First-principles data

La2ScNi9 (R-3m)
functional: r²SCAN
states at the Fermi level: 0.66 per eV per atom

Cs4GaCl5 (#79)
functional: r2SCAN+rVV10
mean electron mass: 0.98 electron masses

Ba12InGa5 (#12)
functional: r²SCAN
net moment: 0.12 μB per atom

NaYI4 (#10)
functional: r2SCAN+rVV10 shifted to the HSE06 gap
refractive index at long wavelengths: 2.02
electronic permittivity: 4.06
refractive index at 589 nm: 2.10
birefringence at long wavelengths: 0.058
birefringence at 589 nm: 0.073
Abbe number: 17

EuCuScS3 (#63)
functional: r²SCAN
electrons per atom (filled shells, S 3p): 4.8
band centre from the valence band top (filled shells, S 3p): -4.32 eV

cubic Mn3B7O13Cl boracite
functional: r2SCAN+U
mean electron mass: 1.40 electron masses

Ca2Ir7Al12 (#174)
functional: r²SCAN
states at Fermi level with spin-orbit coupling: 0.34 per eV per atom
cohesive energy with spin-orbit coupling: 5.21 eV/atom

CoV3O8 (#1)
functional: r2SCAN+U
volume: 11.5 Å³ per atom

BaTiV2O8 (#164)
functional: r2SCAN shifted to the HSE06 gap
refractive index at 589 nm (across c): 2.11
refractive index at 589 nm (along c): 2.14

Ni5Zn4Al (#123)
functional: r²SCAN
mean Bader basin volume (Ni): 13.2 Å³
mean Bader basin volume (Zn): 11.2 Å³
mean Bader basin volume (Al): 5.3 Å³

Sb2TeS2 (#160)
functional: GW (G₀W₀@r2SCAN)
theoretical least direct gap: 1.03 eV
quasiparticle weight at valence top: 0.75
quasiparticle weight at conduction bottom: 0.77
theoretical band gap with spin-orbit coupling: 0.66 eV
theoretical least direct gap with spin-orbit coupling: 0.71 eV

Fr2NaSbF6 (#225)
functional: r²SCAN
energy above hull: 68 meV/atom
density: 6.04 g/cm³
formation energy with spin-orbit coupling: -2.750 eV/atom